We ran rev-vdW-DF2 on an ordered monolayer of the phosphonic acid C10H6F17O3P (R-PO(OH)2 → RPO3* + H2, R = 1H,1H,2H,2H-perfluorodecyl) on Co(0001) (clean surface) (3.81 molecules per nm², 2 per cell) (remark: this kind of calculation missed its lab check; such tilts were far too large) and found that its mean tilt of the tails from the surface normal is 30 degrees.
We ran DD-PBE0 on HSE06 geometries on a hafnium atom occupying an yttrium lattice site paired with a nitrogen atom occupying an oxygen lattice site (HfY–NO) in cubic yttrium sesquioxide (charge -1, spin 1/2, on the Y site with 6 O at a mean 2.28 Å, about C1 symmetry, nucleus: Y with 6 O at 2.28 to 2.36 Å, with the most spin) (remark: hardly checked against measurements for such a metal; the orbital term is left out, and may be large; the isotropic part lacks core polarization) and found that its isotropic ⁸⁹Y hyperfine coupling a is -46.1 MHz and its axial ⁸⁹Y hyperfine coupling b (A∥ = a + 2b) is -2.17 MHz.
When the band of the antisymmetric Ge-H stretch of GeH2 bonded to two Ge (mixed with the antisymmetric Ge-H stretch of GeH2 bonded to Ge; one mode per cell) at the reacting site after the step Ge2H6(g) → Ge2H5* + H* (at the two atoms of one dimer (bare Si and bare Ge)) on clean Si(001)-2×1 (2.4 nm² cell) is calculated with r2SCAN+rVV10 (remark: the product may have lower forms), the harmonic wavenumber is 2142 cm-1, the anharmonic wavenumber (Morse estimate) is 2063 cm-1 and the harmonic wavenumber with D in place of H is 1527 cm-1.
We ran DD-RSH-CAM on interstitial Mn in B4C (Cm) (remark: a lower state may be missing; this method missed its lab check on levels) and found that its emission width at 300 K (electron capture at charge +2) is 0.38 eV.
We ran ωB97M-V/C-PCM//B3LYP-D4 on the aqueous cleavage of the Y-O bond of YF2(H2O)-OY(OH)2(H2O) (a cluster model of Y2O3) by F⁻ (3 further explicit waters, etchant at 1 mol/L, a path on which the metal first binds the new group) (remark: this method missed its lab check; the metal has fewer neighbors than in many solids, so may react far more easily than its film; the metal may hold too few waters; ωB97M-V's barriers on metals are below measured ones; forms with a further bridge, which can be much lower, were left out) and found that its Gibbs energy barrier at 25 °C (largest rise from the reactants or any minimum reached first) is 53.5 kJ/mol and its log10 of the Eyring rate per bond in s⁻¹ (25 °C, 1 mol/L of etchant) is 3.4.
We ran r2SCAN+rVV10 on a bismuth atom occupying a magnesium lattice site (BiMg) in ZnMgSe₂ (#115) (an ordered alloy) and found that its distance from the Bi atom to its nearest neighbour, Se (charge 0) is 2.78 Å and its displacement of the Bi atom from the lattice site (charge 0) is 0.67 Å.
We ran r2SCAN ΔSCF on a carbon atom occupying an aluminum lattice site paired with a hafnium atom occupying an aluminum lattice site (CAl–HfAl) in α-aluminum(III) oxide (charge +2, atom: C with 3 O at 1.30 Å, part of the defect) (remark: such values missed their lab check) and found that its initial-state part of the C 1s shift (relative to C on Al's site at charge +1) is 0.26 eV.
We ran r2SCAN+rVV10 on a surface C atom (bonded to 3 H, and to C of the adsorbate; 2.0 Å above the adsorbate-free surface's top heavy atom) beside reacted InMe3 (split into C2H6In (on O) and C2H6 (with CH3 from the slab, with no bond to the surface)) on α-cristobalite SiO₂(101) slab carrying 4.9 OCH₃ per nm² of surface (coverage 0.61 per nm²) (remark: other products may be lower) and found that its bond length C-H is 1.09 Å and its bond length C-C (to the adsorbate) is 1.52 Å.